Calculated properties

DFT (r2SCAN) run on Sc3Pd2Zn3 [P-62m] finished: density of states within about 0.4 eV of the Fermi energy = 0.630 states/eV per atom
hybrid DFT (HSE06) run on tin arsenide SnAs [P63/mmc], (10-10)-oriented surface, 10.3 Å thick finished: work function φ = 4.88 eV
DFT (r2SCAN) run on barium tantalum oxide Ba3Ta2O7 [I4/mmm], substitutional Nb on the Ta site (Nb_Ta), x_Nb = 25% finished: unit cell dimension a = 4.087 Å, lattice parameter c = 21.67 Å, mean distance between the dopant and its 6 nearest neighbours = 2.080 Å, relative change in volume per atom = 0.306 %
hybrid DFT (HSE06) run on Ni2B [Pnma], (001) surface, 9.3 Å film finished: calculated bandgap energy = 0.00 eV; vs measured: bulk Ni2B (I4/mcm): band gap 0 eV (metallic, no gap)
DFT (PBEsol) run on Sc-Co-Pt-Ga compound ScCoPtGa [F-43m] finished: density of states within about 0.2 eV of the Fermi energy = 0.334 states/eV per atom, avg. Fermi velocity v_F = 4.996 10⁵ m/s, spin polarization around the Fermi energy = 45.49 %, largest on-site spin moment = 0.993 μB
DFT (r2SCAN) run on Ga2SSeTe [Cm], substitutional O on the Se site (O_Se), 1/6 substitution finished: unit cell dimension a = 12.65 Å, lattice constant b = 3.923 Å, lattice parameter c = 5.810 Å, mean distance between the dopant and its 2 nearest neighbours = 1.791 Å, relative change in volume per atom = -1.271 %
r2SCAN+D3(BJ)-ATM run on lutetium titanium oxide Lu2TiO5 [Cmcm] finished: enthalpy of formation = -3.66 eV per atom
DFT (PBEsol) run on Ba-Pt-Ga compound BaPt2Ga2, (100)-oriented film, around 9 angstroms thick, outermost gallium swapped out for tin finished: ⟨d_NN⟩ = 2.652 Å, geometric thickness (center to center of the outermost atoms) = 7.473 Å, first-neighbor distance from a substitutional site to the film's host atoms = 2.618 Å
hybrid DFT (HSE06) run on Hf-Rh-Pd-Sn compound HfRhPdSn [F-43m], (110)-oriented surface, 6.9 Å thick finished: density of states within about 0.2 eV of the Fermi energy = 0.425 states/eV per atom
hybrid DFT (HSE06) run on Ca-Au-Ga compound Ca2AuGa [Fm-3m], (110)-oriented surface, 5.1 Å thick (remark: doubtful) finished: density of states within about 0.2 eV of the Fermi energy = 0.499 states/eV per atom
DFT (r2SCAN) run on Ba-Ca-Mg compound Ba3CaMg [Cmcm], (010)-oriented surface, 12.1 Å thick finished: ⟨d_NN⟩ = 3.934 Å, film thickness t from the outermost nuclear positions = 9.131 Å, closest atom–atom distance = 3.926 Å
DFT (r2SCAN) run on chalcopyrite AgGaS2 [I-42d], (110)-oriented surface, 12.0 Å thick finished: calculated bandgap energy = 2.05 eV; vs measured: bulk AgGaS2 (chalcopyrite, I-42d): band gap 2.7 eV (298 K)
DFT (PBEsol) run on Co3Al4 [R-3m] finished: bulk elastic modulus = 159 GPa
PET-OMat-S (machine-learned potential) run on strontium lead sulfide Sr4PbS5 [I4/m] finished: bulk elastic modulus = 49 GPa
DFT (PBEsol) run on lanthanum tin oxide La4Sn2O [I4/mmm], (100)-oriented surface, 4.8 Å thick finished: density of states within about 0.2 eV of the Fermi energy = 1.336 states/eV per atom
SevenNet-l3i5 (machine-learned potential) run on hafnium cobalt nickel silicide Hf3Co2Ni2Si5 [Pmm2], neutral H at an interstitial site (H_i), pure-element reservoirs, 24-atom supercell finished: energy of formation = 0.18 eV